DFT results

| formula | symmetry | system | method | remark | result |
|---|---|---|---|---|---|
| Au₃Sb₄Tm₃ | I4̄3d | - | HSE06 | 4f levels left out | computed minimum direct energy gap 1.17 eV; computed energy gap including spin-orbit interaction 0.89 eV |
| LuHO | F-43m | - | r²SCAN | - | calculated density 9.38 g/cm³; signed distance to the hull of all other phases (positive above) -21 meV per atom; cohesive energy 5.64 eV per atom |
| FKO₁₀V₄ | Cmc2₁ | temperature: 300, mass of: K, mass: 85.5 | Boltzmann equation in PET-MAD, on a structure that the potential relaxed and DFT didn't, with K's mass set to 85.5 | - | average κ_L at room temperature (MLIP, BTE, one element's mass modified) 1.29 W/(m·K); κ_L along the highest-κ_L direction with one element's mass modified (BTE, MLIP, 300 K) 1.62 W/(m·K); smallest principal value of the MLIP-based BTE lattice thermal conductivity tensor at room temperature with the mass of one element artificially altered 0.70 W/(m·K); MLIP-BTE phonon thermal conductivity anisotropy factor (highest/lowest direction) at room temperature with one element's atomic mass modified 2.32; isotopically pure κ_lat at room temperature (orientational average, phonon BTE, machine-learned force field, mass substitution on one element) 1.29 W/(m·K); average phonon linewidth-to-frequency ratio at room temperature from the Boltzmann transport equation using a machine-learned potential with the mass of one element altered 4.90 % |
| Au₂KTl | Pmma | - | r²SCAN | - | computed electronic band gap 0.0 eV |
| rhenium triboride | P6̄m2 | - | PBEsol | - | shear modulus 243 GPa; modulus of elasticity 588 GPa |
| CrInS₃ | R3c | - | r²SCAN | - | volume 19 Å^3/atom |
| Co3Ni7 | C2/m | (510) surface | r²SCAN | - | surface formation energy 2.2 J/m^2 |
| SrCd2Sb2 | Pnma | (011) surface | r2SCAN+rVV10 | - | surface formation energy 0.6 J/m^2 |
| Ca₈Li₂O₉ | R3̄m | - | r²SCAN | - | volume 13 Å^3/atom |
| Cu₃K₂O₁₂Se₄ | P1̄ | - | r2SCAN+U | - | ΔE_f -1.1 eV per atom |
| K₂LiO₄V | P2₁2₁2₁ | - | PBEsol | - | shear modulus 11 GPa; modulus of elasticity 31 GPa |
| L21 AlCu₂Sc (111) | - | - | PBEsol | - | surface formation energy 1.8 J/m^2 |
| Sr5Rh2Pd2Ge4H5F | I-4m2 | - | r2SCAN, from the Fermi surface | - | average plasma frequency 2.39 eV |
| In2Ga2AsP3 | C2 | wavelength: 670, thickness: 2000, diameter: 20, bias: 3, gap: HSE06, bands: semilocal, shift: 0.12 | HSE06, with r2SCAN's spin-orbit correction and a shift set by hand | with an input set by hand | computed photodiode band gap 1.72 eV |
| Ru₃SnTa₂TiW₃ | P4/nmm | - | r²SCAN | - | volume 16 Å^3/atom |
| ilmenite-type MnO₃Zn | - | - | r2SCAN+U | - | shear modulus 63 GPa; modulus of elasticity 171 GPa |